With PBE+D4, we obtain for NaLiC2 (space group Imm2) (+2% biaxial strain in the (010) plane) (remark: doubtful) a lowest Γ-point phonon frequency excluding acoustic modes (imaginary reported as negative) of 186.0 cm-1. With GGA-PBEsol, we obtain for TiPd2Zn (space group Fm-3m) a lowest Γ-point phonon frequency excluding acoustic modes (imaginary reported as negative) of 114.9 cm-1. Calculations on Ta2O5 (space group I4/mmm) with DFT-LDA yield a lowest Γ-point phonon frequency excluding acoustic modes (imaginary reported as negative) of -180.4 cm-1, a mean high-frequency relative permittivity of 4.212 and a static refractive index n(0) averaged over directions of 2.052. In experiments on Ta2O5 (phase not stated), the electronic permittivity is 4.84 (refractive index squared) and the refractive index is 2.24 (single crystal, at 514.5 nm). With DFT-LDA, we obtain for MgBe₂P₂ (space group P3̄m1) (uniaxial [112̄0] strain of -2.4%) a lowest Γ-point phonon frequency excluding acoustic modes (imaginary reported as negative) of 162.2 cm-1, a mean high-frequency relative permittivity of 9.721 and a static refractive index n(0) averaged over directions of 3.118.